Computed values

Within DFT-PBEsol, a neutral O vacancy (site 2 of 4) in ordered Sr0.5Ca0.5UO4 (P2/m, monoclinic) (24-site supercell) is found to have a mean outward shift of the defect site's first shell of neighbours of -0.119 Å and a largest shift of a host atom of 0.527 Å. CoVO4 (001) (C2/m, monoclinic) (17.8-Å-thick slab) was studied in r2SCAN+rVV10, where its ionization potential equals 6.24 eV.